Simulation summary

DFT-r2SCAN predicts that a Zn atom (with a share of the trapped electrons; neighbours O at 1.87, 2.19 and 2.22 Å; nearest metal In at 2.46 Å; 2.41 Å from the defect) at an O vacancy holding one H (charge -1; as H on metal; the missing O was bonded to 1 In, 1 Ga and 2 Zn; nearest metals In at 1.9 Å, Ga at 1.9 Å, Zn at 2.4 Å, Zn at 2.4 Å and Zn at 3.4 Å) in amorphous In-Ga-Zn oxide (In:Ga:Zn = 2:1:3) (remark: a learned potential made the glass; it may ionize in a larger cell; metals trap two of the electrons, and in HSE06 such forms are almost never as stable as charge +1) has an increase in s-electron count within the atomic sphere relative to the same atom without the defect of 0.15. DFT-r2SCAN predicts that W on Ga's site in InGaZnO4 (P2/m) (with its cations ordered, in its lowest form at each charge) (remark: the supercell may bias an open shell's anisotropy; not checked against measurements) has a lowest principal value of the force dipole tensor at defect charge q = +1, Fermi level at the top of the valence band (positive when it dilates the crystal) of 6.9 eV, a middle of the three eigenvalues of the elastic dipole P, charge state q = +1, Fermi level pinned at the VBM, P > 0 for expansion of 7.2 eV and an elastic dipole tensor, max. principal value (q = +1, E_F at VBM, > 0 for expansion) of 13.7 eV.